Simulation summary

r²SCAN gives La2Pd3GaAl4 (P-4m2, No. 115) a single-crystal elastic constant C11 of 141 GPa, a single-crystal elastic constant C12 of 64.7 GPa, a single-crystal elastic constant C13 of 88.2 GPa, a single-crystal elastic constant C33 of 122 GPa, a single-crystal elastic constant C44 of 31.5 GPa and a single-crystal elastic constant C66 of 15.1 GPa.

r²SCAN gives V3Ni2Rh3 (Pmmm, No. 47) a single-crystal elastic constant C44 of 150 GPa, a single-crystal elastic constant C55 of 166 GPa and a single-crystal elastic constant C66 of 158 GPa.